{"compound": "H-terminated AlN(0001)-(2×2) with N adatoms", "system": "neutral B atom on Al's site, 1.00 nm² cell", "method": "HSE06-D3(BJ)//r²SCAN+rVV10", "remark": "r2SCAN+rVV10 missed its lab check; includes a rearrangement of the surface; the dopant has lost some of that site's bonds", "energy change on moving the solute from the fifth atomic layer to a top-layer site that carries an adatom (negative if favourable) [eV]": -0.19, "total-energy difference E_3 − E_5 for segregation from the fifth to the third atomic layer [eV]": -0.03}